First-principles data

1. Ni<sub>9</sub>Dy<sub>4</sub>Ge<sub>2</sub>Si<sub>3</sub> (R-3m): PBE lattice constant a 5.208 Å, c lattice constant 34.00 Å
2. MgSiAs<sub>2</sub> (P3m1): r2SCAN lattice constant a 4.033 Å, c lattice constant 6.809 Å, ρ 3.501 g/cc, mean nearest-neighbour (NN) spacing 2.375 Å
3. PbSi<sub>5</sub>C<sub>3</sub>Ge<sub>3</sub> (Pm): PBEsol (remark: doubtful: the result may have an error that comes from the set-up or the analysis) lattice constant a 7.562 Å, c lattice constant 8.746 Å, interaxial angle β in the conventional cell 109.0 deg
4. ordered Hf<sub>0.4</sub>Zr<sub>0.6</sub>N (C2/m), ε<sub>biax</sub> = -2.4% in the (010) plane: PBEsol lattice constant a 10.36 Å, b 3.261 Å, c lattice constant 7.663 Å, ρ 10.33 g/cc, mean nearest-neighbour (NN) spacing 2.197 Å, shortest center-to-vertex distance in the Hf coordination polyhedron 2.168 Å